DFT results

## trigonal ordered GaTe$_{0.125}$Se$_{0.75}$S$_{0.125}$ in P3m1, neutral Se-site vacancy (site 5 of 6), 48-atom supercell
r2SCAN+D3(BJ) results
mean radial shift ⟨Δr⟩ of the defect's first neighbours (negative if inward): -0.395 angstrom
maximum atomic displacement in the host lattice: 0.395 angstrom

## MnPd3 in P63/mmc, neutral Mn vacancy, 24-atom cell
r2SCAN results
mean radial shift ⟨Δr⟩ of the defect's first neighbours (negative if inward): -0.017 angstrom
maximum atomic displacement in the host lattice: 0.027 angstrom

## tetragonal NbYAsO in P4/nmm, neutral Y-on-Nb antisite, 32-atom supercell
r2SCAN results
mean radial shift ⟨Δr⟩ of the defect's first neighbours (negative if inward): 0.102 angstrom
maximum atomic displacement in the host lattice: 0.130 angstrom

## tetragonal AgAuPdY in I$\bar{4}$m2, neutral Y-site vacancy, 32-atom supercell
r2SCAN results
mean radial shift ⟨Δr⟩ of the defect's first neighbours (negative if inward): -0.082 angstrom
maximum atomic displacement in the host lattice: 0.149 angstrom

## rhombohedral Pb$_{2}$NiPtO$_{6}$ in R3, neutral O-site vacancy (site 2 of 2), 40-atom supercell
r2SCAN results
remark: not the ground state
mean radial shift ⟨Δr⟩ of the defect's first neighbours (negative if inward): 0.035 angstrom
maximum atomic displacement in the host lattice: 0.472 angstrom

## La3YNi8 in Cm, neutral Ni vacancy (site 1 of 4), 36-atom cell
r2SCAN results
mean radial shift ⟨Δr⟩ of the defect's first neighbours (negative if inward): 0.081 angstrom
maximum atomic displacement in the host lattice: 0.532 angstrom

## hexagonal FeTi$_{6}$Ge$_{2}$ in P$\bar{6}$2m, neutral Ge-site vacancy, 27-atom supercell
PBEsol results
mean radial shift ⟨Δr⟩ of the defect's first neighbours (negative if inward): -0.026 angstrom
maximum atomic displacement in the host lattice: 0.043 angstrom

## cubic AlFeMnW in F$\bar{4}$3m, neutral Al-site vacancy, 32-atom supercell
r2SCAN results
mean radial shift ⟨Δr⟩ of the defect's first neighbours (negative if inward): -0.051 angstrom
maximum atomic displacement in the host lattice: 0.071 angstrom

## cubic PdFr$_{2}$H$_{6}$ in Fm$\bar{3}$m, neutral H-site vacancy, 36-atom supercell
HSE06 results
mean radial shift ⟨Δr⟩ of the defect's first neighbours (negative if inward): 0.032 angstrom
maximum atomic displacement in the host lattice: 0.058 angstrom

## orthorhombic AlNiSc$_{2}$ in Pmm2, neutral Ni-site vacancy, 32-atom supercell
r2SCAN results
remark: doubtful: the result may have an error that comes from the set-up or the analysis
mean radial shift ⟨Δr⟩ of the defect's first neighbours (negative if inward): 0.011 angstrom

## tetragonal ordered W$_{0.75}$Mo$_{0.25}$ in I4/mmm, neutral W-site vacancy (site 1 of 3), 32-atom supercell
r2SCAN results
mean radial shift ⟨Δr⟩ of the defect's first neighbours (negative if inward): -0.022 angstrom
maximum atomic displacement in the host lattice: 0.039 angstrom

## hexagonal VNbTa$_{4}$N$_{6}$ in P$\bar{6}$, neutral Ta-site vacancy (site 2 of 3), 36-atom supercell
r2SCAN results
mean radial shift ⟨Δr⟩ of the defect's first neighbours (negative if inward): 0.066 angstrom
maximum atomic displacement in the host lattice: 0.080 angstrom